First-principles data

Calculations on Cu3 Te8 Zr3 (R-3m, rhombohedral) with r2SCAN meta-GGA yield a shear elastic modulus of 15 GPa and an E-modulus of 40 GPa.
Calculations on Pt2 S1 Se1 (P-4m2, tetragonal) with r2SCAN meta-GGA yield a shear elastic modulus of 30 GPa and an E-modulus of 82 GPa.
With r2SCAN+U, we obtain for 2H-copper aluminum oxide a shear elastic modulus of 83 GPa and an E-modulus of 218 GPa.
With r2SCAN meta-GGA, we obtain for Al3 Ca2 Rh1 (P63/mmc, hexagonal) a shear elastic modulus of 52 GPa and an E-modulus of 127 GPa.
Calculations on Ca1 O6 Sc4 (C2/m, monoclinic) with r2SCAN meta-GGA yield a shear elastic modulus of 96 GPa and an E-modulus of 237 GPa.
Calculations on Co2 In4 Tc1 (P4/mmm, tetragonal) with r2SCAN meta-GGA yield a shear elastic modulus of 59 GPa and an E-modulus of 147 GPa.
With r2SCAN meta-GGA, we obtain for Ta4GeC2 (Cmcm) a shear elastic modulus of 105 GPa and an E-modulus of 278 GPa.
Calculations on Al1 Ge1 Se1 (R-3m, rhombohedral) with r2SCAN meta-GGA yield a shear elastic modulus of 18 GPa and an E-modulus of 44 GPa.
Calculations on Ti2VPd (P4/mmm) with r2SCAN meta-GGA yield a shear elastic modulus of 53 GPa and an E-modulus of 141 GPa.
With r2SCAN+U, we obtain for Na4ZnO3 (Cc) a shear elastic modulus of 21 GPa and an E-modulus of 55 GPa.
Calculations on B6 Ta2 Ti3 (Cmmm, orthorhombic) with r2SCAN meta-GGA yield a shear elastic modulus of 224 GPa and an E-modulus of 523 GPa.
Calculations on vanadium fluorophosphate (V(PO4)F) (C2/c, monoclinic) with r2SCAN meta-GGA yield a shear elastic modulus of 58 GPa and an E-modulus of 140 GPa.
Calculations on Pd9 Sb2 Zn1 (P4/mmm, tetragonal) with r2SCAN meta-GGA yield a shear elastic modulus of 54 GPa and an E-modulus of 146 GPa.
Calculations on Nd2Mn3Sb4S12 (P-1) with r2SCAN meta-GGA yield a shear elastic modulus of 25 GPa and an E-modulus of 63 GPa.
With r2SCAN+rVV10, we obtain for Ba2 Cu1 Li1 N2 (P42/mnm, tetragonal) a shear elastic modulus of 24 GPa and an E-modulus of 64 GPa.
With r2SCAN meta-GGA, we obtain for S2 Se1 Tb2 (Pnma, orthorhombic) a shear elastic modulus of 46 GPa and an E-modulus of 117 GPa.